Computed values

compound & symmetry & case & method & remark & result \\
\hline
Li$_3$Tl intermetallic & Fm$\bar{3}$m, No. 225 & pressure: 4.5 GPa & DFT-PBEsol & without LO-TO splitting & ω$_{max}$(Γ) 403 cm⁻¹ \\
NbPdZn$_2$ intermetallic & P4/mmm, No. 123 & - & OFR2 & doubtful: it relaxed to a cell whose proportions differ from the given one's by over 8% & E$_f$ -0.28 eV/atom \\